First-principles data

We ran r2SCAN on HSE06 geometries on a Cr-on-Si substitution (CrSi) in quartz (O2Si) in P3_221, trigonal (charge -2, spin 2, about C2 symmetry, nucleus: Si with 4 O at 1.55 to 1.65 Å, 3.12 Å from the atom with the most spin, mean of 2 alike) (remark: the isotropic part lacks core polarization) and found that its isotropic ²⁹Si hyperfine coupling a is -3.76 MHz and its axial ²⁹Si hyperfine coupling b (A∥ = a + 2b) is -0.54 MHz.